With r2SCAN+rVV10, we obtain for La₈Ir₃PdTe₄ in R-3m a permittivity at 633 nm (ε1) of 11 and a permittivity at 633 nm (ε2) of 5.4.
With r²SCAN, we obtain for SrNb₂O₄ in Pbcm a mean Bader charge (Sr) of 1.61 e, a mean Bader charge (Nb) of 1.81 e and a mean Bader charge (O) of -1.31 e.
With r²SCAN, we obtain for YAl in Cmcm a field gradient Vzz (Y) of -4.92 ×10²¹ V/m² and a field gradient's asymmetry (Y) of 0.88.
With r²SCAN, we obtain for Hf2VGa2 in P4/mbm a volume of 18 Å³/atom.
With r²SCAN, we obtain for ZrRu₅Ga₄ in P4/mmm an interband ε2 (0.5 eV) of 58, an interband ε2 (0.75 eV) of 25, an interband ε2 (1 eV) of 12, an interband ε2 (1.25 eV) of 8.7, an interband ε2 (1.5 eV) of 8.1 and an interband ε2 (2 eV) of 14.
Calculations on Ta₄GeB₃ in P6₃/mmc with r²SCAN yield a field gradient Vzz (Ge) of -14.4 ×10²¹ V/m², a field gradient's asymmetry (Ge) of 0.00, a quadrupole coupling size (Ge) of 68.2 MHz and a highest NQR line (Ge) of 11.4 MHz.
Calculations on Nb3Ni in Cmmm with r²SCAN yield a formation energy of -0.1 eV/atom.
With r²SCAN, we obtain for CuPtRhS₄ in Imma a hole mass (along a) of 1.3 m_e, a hole mass (along b) of 2.9 m_e and a hole mass (along c) of 3.2 m_e.
Calculations on YScAu₄Al₂ in R-3m with r²SCAN yield a mean Bader charge (Y) of 1.80 e, a mean Bader charge (Sc) of 1.65 e, a mean Bader charge (Au) of -1.58 e and a mean Bader charge (Al) of 1.43 e.
With r²SCAN, we obtain for Y₃RuIr₂In₂Sn in Amm2 a permittivity at 633 nm (ε1) of -1.1 and a permittivity at 633 nm (ε2) of 16.
Calculations on Ni₄TiGeO₈ in F-43m with r2SCAN+U yield a shear modulus of 80.6 GPa, a Young's modulus of 213 GPa, a Poisson ratio of 0.32, a density of 5.62 g/cm³, a hydrostatic bulk modulus of 201 GPa and a universal anisotropy index of 0.04.
Calculations on ordered Hf₂.₅Ti₀.₅In in I4/mmm with r²SCAN yield an interband ε2 (0.5 eV) of 45, an interband ε2 (0.75 eV) of 26, an interband ε2 (1 eV) of 25, an interband ε2 (1.25 eV) of 27, an interband ε2 (1.5 eV) of 30 and an interband ε2 (2 eV) of 23.